* orthorhombic ordered In₀.₈Al₀.₂P₀.₂Sb₀.₈ in Imm2: r2SCAN+SOC (remark: doubtful: it includes the strain energy of another functional's geometry) formation energy from the elements -0.26 eV per atom
* monoclinic Hf₅Te₄Se₄ in C2/m: vdW-DF2 (remark: doubtful: it includes the strain energy of another functional's geometry) formation energy from the elements -0.89 eV per atom
* monoclinic TiAlMo₁₂ in P2/m: r²SCAN formation energy from the elements -0.09 eV per atom
* tetragonal Ba₂MgGa₇ in P-4m2: TM (remark: doubtful: it includes the strain energy of another functional's geometry) formation energy from the elements -0.46 eV per atom
* orthorhombic Ca₃Ag₂AuPSb₂ in Amm2: BEEF-vdW formation energy from the elements -0.69 eV per atom
* orthorhombic CrRh in Cmmm: r2SCAN+rVV10 formation energy from the elements 0.07 eV per atom
* orthorhombic Ta₂WGe₆ in C222: MACE-MPA-0 (machine-learned potential) formation energy from the elements -0.12 eV per atom
* Rb3O4F in I4/mmm: PBEsol formation energy from the elements -1.26 eV per atom